{"formula": "Br8 Ca2 Pb1 Sr1", "sg": "P2/m, No. 10", "xc": "r2SCAN+rVV10 shifted to the HSE06 gap", "589 nm refractive index for polarization 20° off the c-axis": 1.91, "refractive index at 589 nm in a direction 19° from the a axis": 1.92, "refractive index along the b axis at 589 nm": 1.94}
{"formula": "Cu1 Ir1 Mg3 Pd1 Y3", "sg": "P-6, No. 174", "xc": "r2SCAN meta-GGA", "remark": "metallic, and in good metals electrons carry most of the heat", "ratio of bulk to shear moduli (K/G)": 3.07, "speed of longitudinal sound waves [km s⁻¹]": 4.22, "transverse sound velocity [km s⁻¹]": 2.01, "Debye velocity [km s⁻¹]": 2.26, "Debye temperature θD [K]": 244, "minimum lattice thermal conductivity κ_min [W/(m·K)]": 0.60}
{"formula": "W3MoSe4S4", "sg": "P-6m2", "xc": "HSE06 hybrid DFT", "computed band gap [eV]": 1.21}
{"formula": "Au5 Ba12 Pt1", "sg": "C2/m, No. 12", "xc": "r2SCAN+rVV10", "minimum Ba–Pt interatomic distance [angstrom]": 3.12, "minimum Ba–Au interatomic distance [angstrom]": 3.23}
{"formula": "Lu1 Pd1 Zn1", "sg": "P-62m, No. 189", "xc": "r2SCAN meta-GGA", "λ at the reflectance dip [nm]": 500, "reflectivity at the bottom of the spectral dip [%]": 45}
{"formula": "Cr1 F4 Sr1", "sg": "C2/c, No. 15", "xc": "r2SCAN+U", "Sr-site Vzz [×10²¹ V/m²]": -1.66, "EFG asymmetry (Sr)": 0.47, "Sr quadrupolar coupling magnitude [MHz]": 12.2, "highest nuclear quadrupole resonance frequency of strontium [MHz]": 2.00, "Cr-site Vzz [×10²¹ V/m²]": 1.99, "EFG asymmetry (Cr)": 0.58}
{"formula": "Fe1 Ir1 Ni1 Ta1", "sg": "Pmmm, No. 47", "xc": "r2SCAN meta-GGA", "computed SOC-corrected band gap [eV]": 0.00}
{"formula": "Ga3 Mg1 Rh2", "sg": "Cmmm, No. 65", "xc": "r2SCAN meta-GGA", "rhodium 4d density of states at the Fermi energy per eV per rhodium atom": 0.33, "gallium 4s density of states at the Fermi energy per eV per gallium atom": 0.023, "gallium 4p density of states at the Fermi energy per eV per gallium atom": 0.28}
{"formula": "C₁₈H₆Ca₃O₁₂", "sg": "R-3, No. 148", "xc": "r2SCAN + spin-orbit coupling", "valence-band spin splitting Δv [meV]": 0.00, "spin-splitting parameter α of the valence band [eV Å]": 0.00, "conduction band spin-splitting energy [meV]": 0.00, "spin-splitting parameter α of the conduction band [eV Å]": 0.00}
{"formula": "ordered Mg₁.₅Zn₁.₅Pd", "sg": "Cmcm, No. 63", "xc": "r2SCAN meta-GGA", "hyperbolic bandwidth [eV]": 0.00, "mean imaginary part of the interband dielectric function from 800 to 2500 nm": 47}
{"formula": "Mo1 Pd1 Rh1", "sg": "I4mm, No. 107", "xc": "r2SCAN meta-GGA", "elastic shear modulus [GPa]": 102, "E [GPa]": 268, "Poisson's ratio ν": 0.31, "mass per unit volume [g/cm^3]": 11.5, "bulk modulus B [GPa]": 235, "Ranganathan–Ostoja-Starzewski anisotropy index": 0.85}
{"formula": "FeGaAl", "sg": "Pmmm", "xc": "r2SCAN meta-GGA", "3p orbital population per Al atom (occupied states)": 2.1, "mean energy of the filled aluminum 3p states measured from the Fermi level [eV]": -3.93}
{"formula": "As2 K1 Rh1 Ru1", "sg": "I-4m2, No. 119", "xc": "r2SCAN meta-GGA", "Ru quadrupolar coupling magnitude [MHz]": 24.5, "highest nuclear quadrupole resonance frequency of ruthenium [MHz]": 7.34, "Rh-site Vzz [×10²¹ V/m²]": 5.09, "EFG asymmetry (Rh)": 0.00, "As-site Vzz [×10²¹ V/m²]": -6.11, "EFG asymmetry (As)": 0.98}
{"formula": "Cr1 Ta1 Zr1", "sg": "Imma, No. 74", "xc": "r2SCAN meta-GGA", "CIE 1976 lightness": 82, "redness (a*)": 0.00, "yellowness (b*)": 6, "colour coordinate C* (CIELAB)": 6}
{"formula": "Ca2Al5", "sg": "C2/m", "xc": "r2SCAN meta-GGA", "3p orbital population per Al atom (occupied states)": 2.5, "mean energy of the filled aluminum 3p states measured from the Fermi level [eV]": -2.96}
{"formula": "Al1 Cr1 H6 K1", "sg": "P-6m2, No. 187", "xc": "r2SCAN meta-GGA", "mn* parallel to the (001) plane [m₀]": 0.38}
{"formula": "Ni2 Pt1 Rh1", "sg": "I-4m2, No. 119", "xc": "r2SCAN + spin-orbit coupling", "anisotropy constant K [MJ/m³]": 6.47, "magnetocrystalline anisotropy energy [meV per magnetic atom]": 0.69, "magnetic anisotropy field HK [T]": 24, "κ (magnetic hardness)": 4.12, "theoretical (BH)_max [kJ/m³]": 95, "total spin magnetisation (μ₀M_spin) [T]": 0.69}
{"formula": "Ac2 Pa1 S6 Tl2", "sg": "C2/m, No. 12", "xc": "r2SCAN+rVV10", "effective density of states in the valence band at 300 K [cm⁻³]": 8.1e+20, "VB1–VB2 splitting in the spin channel of the VBM [eV]": 1.76, "energy distance to the opposite-spin VBM [eV]": 1.70}
{"formula": "Ba2 Ge1 Pd6 Sn1", "sg": "C2/m, No. 12", "xc": "r2SCAN meta-GGA", "average Bader volume of Ba [Å³]": 27.0, "average Bader volume of Pd [Å³]": 22.4, "average Bader volume of Sn [Å³]": 23.3, "average Bader volume of Ge [Å³]": 17.7}
{"formula": "Ca2 Ge1 Rh4 Sb3", "sg": "P-4m2, No. 115", "xc": "r2SCAN meta-GGA", "Ge quadrupolar coupling magnitude [MHz]": 39.3, "highest nuclear quadrupole resonance frequency of germanium [MHz]": 6.55}
{"formula": "ScAl2Ge", "sg": "P4/mmm", "xc": "r2SCAN meta-GGA", "Sc-site Vzz [×10²¹ V/m²]": 0.18, "EFG asymmetry (Sc)": 0.00, "Sc quadrupolar coupling magnitude [MHz]": 0.970, "highest nuclear quadrupole resonance frequency of scandium [MHz]": 0.208, "Al-site Vzz [×10²¹ V/m²]": -1.67, "EFG asymmetry (Al)": 0.57}
{"formula": "K3CdZn2F9", "sg": "P-3m1", "xc": "r2SCAN meta-GGA", "2p orbital population per F atom (occupied states)": 5.8, "VBM-referenced center of mass of the occupied F 2p partial DOS [eV]": -2.62}
{"formula": "F6 Na1 Pb1 Rb1", "sg": "P312, No. 149", "xc": "r2SCAN meta-GGA", "volume [Å³/atom]": 19.6}
{"formula": "O24 P6 Ta3 Ti1", "sg": "P1, No. 1", "xc": "r2SCAN+U", "second-order elastic constant C45 [GPa]": 0.6, "second-order elastic constant C46 [GPa]": 2.2, "second-order elastic constant C56 [GPa]": 9.4}